Simulation summary

Ba4Si3GeO12 (P1) / PBEsol / longitudinal speed of sound in a polycrystal: 4.574 km/s / transverse speed of sound in a polycrystal: 2.497 km/s / elastic Debye temperature: 328.8 K
monoclinic Ag$_4$TiTeS$_3$ (No. 8) / PBEsol / longitudinal speed of sound in a polycrystal: 3.603 km/s / transverse speed of sound in a polycrystal: 1.688 km/s / elastic Debye temperature: 200.1 K
cubic Sn$_3$C$_5$ (No. 215) / PBEsol / longitudinal speed of sound in a polycrystal: 6.500 km/s / transverse speed of sound in a polycrystal: 3.608 km/s / elastic Debye temperature: 511.5 K
rhombohedral Ba$_3$Mg$_3$Sb$_2$AsH$_3$ (No. 146) / PBEsol / longitudinal speed of sound in a polycrystal: 3.894 km/s / transverse speed of sound in a polycrystal: 2.350 km/s / elastic Debye temperature: 270.2 K